Computed values

YPtGa2Al4 in P4/mmm, no. 123 was studied in r2SCAN, where its real part of the dielectric constant at a wavelength of 633 nm equals 0.04 and its Im(ε) at 633 nm equals 23.